DFT results

Calculations on VMnNi₂Sb₂ in F4̄3m with r²SCAN yield a largest site-resolved magnetic moment of 3.96 μB, a saturation magnetization of 0.69 T and an absolute spin polarisation at the Fermi level of 89 %.
Calculations on Lu2Mn3Si in R-3m with r²SCAN yield a largest site-resolved magnetic moment of 3.54 μB, a saturation magnetization of 0.00 T, an absolute spin polarisation at the Fermi level of 0.00 % and an energy of the lowest non-ferromagnetic order relative to the ferromagnetic state of -116 meV per magnetic atom.
Calculations on ErNi2ScO5 in P2/c with HSE06 (remark: 4f moments left out) yield a largest site-resolved magnetic moment of 1.70 μB, a saturation magnetization of 0.00 T and an energy of the lowest non-ferromagnetic order relative to the ferromagnetic state of -49 meV per magnetic atom.
With HSE06, we obtain for SrCaRe₂O₆ in Pmc2₁ a largest site-resolved magnetic moment of 1.31 μB, a saturation magnetization of 0.00 T and an energy of the lowest non-ferromagnetic order relative to the ferromagnetic state of -356 meV per magnetic atom.
Calculations on MnGeS₃ in P6₃/mmc with r2SCAN+rVV10 yield a largest site-resolved magnetic moment of 3.10 μB, a saturation magnetization of 0.00 T, an absolute spin polarisation at the Fermi level of 0.00 % and an energy of the lowest non-ferromagnetic order relative to the ferromagnetic state of -74 meV per magnetic atom.
Calculations on Nb₂FeCo₂Sb₃ in R3m with r²SCAN yield a largest site-resolved magnetic moment of 2.87 μB, a saturation magnetization of 0.00 T, an absolute spin polarisation at the Fermi level of 0.00 % and an energy of the lowest non-ferromagnetic order relative to the ferromagnetic state of -32 meV per magnetic atom.
Calculations on CsMn₂SbBr₂ in P222 with r²SCAN yield a largest site-resolved magnetic moment of 4.41 μB, a saturation magnetization of 0.00 T and an energy of the lowest non-ferromagnetic order relative to the ferromagnetic state of -211 meV per magnetic atom.
With r²SCAN, we obtain for SrLa₂CuO₅ in C2/m a largest site-resolved magnetic moment of 0.45 μB, a saturation magnetization of 0.00 T and an energy of the lowest non-ferromagnetic order relative to the ferromagnetic state of -68 meV per magnetic atom.
With r²SCAN, we obtain for Hf2VMoSb2 in P-4m2 a largest site-resolved magnetic moment of 1.45 μB, a saturation magnetization of 0.00 T, an absolute spin polarisation at the Fermi level of 0.00 % and an energy of the lowest non-ferromagnetic order relative to the ferromagnetic state of -36 meV per magnetic atom.
With r²SCAN, we obtain for Cd₃GaCr₈AsS₁₅ in Pm a largest site-resolved magnetic moment of 2.82 μB, a saturation magnetization of 0.52 T and an energy of the lowest non-ferromagnetic order relative to the ferromagnetic state of 4.8 meV per magnetic atom.
Calculations on CoInF7 in Cm with r2SCAN+U+rVV10 yield a largest site-resolved magnetic moment of 3.16 μB, a saturation magnetization of 0.00 T and an energy of the lowest non-ferromagnetic order relative to the ferromagnetic state of -36 meV per magnetic atom.
With r2SCAN+U, we obtain for Ni₂Rh₂O₅ in Pnma a largest site-resolved magnetic moment of 1.65 μB, a saturation magnetization of 0.00 T and an energy of the lowest non-ferromagnetic order relative to the ferromagnetic state of -6 meV per magnetic atom.